Calculated properties

tetragonal CuAgZnSiS4 [I-4] by LDA (remark: doubtful: it includes the strain energy of another functional's geometry) → energy of mixing from Cu2ZnSiS4 and Ag2ZnSiS4 in the I-4 structure -0.916 meV/atom
monoclinic In3Al3PAs5 [Pm], substitutional magnesium on the aluminum site (Mg(Al)) (next to 3 As and 1 P), substituted fraction x = 1/6 by PET-OMat-S+D3(BJ) (machine-learned potential) → substitution energy 0.3 eV